Crystal	Space group	Functional	Result
La10Sn4O3	I4/mmm	r²SCAN+rVV10	atomic volume 27.1 A^3/atom
CuZnAuSnSe4	I-4	HSE06	calculated band gap Eg 0.39 eV
cesium indium iodide Cs4InI5	I4	HSE06	calculated direct band gap 3.69 eV
Sr3Tl2Sn intermetallic	Cmmm	r2SCAN	theoretical density 6.53 g/cm3; decomposition energy (negative if stable) 39 meV per atom; cohesive energy Ec 2.70 eV per atom; density of states at the Fermi energy 0.39 per eV per atom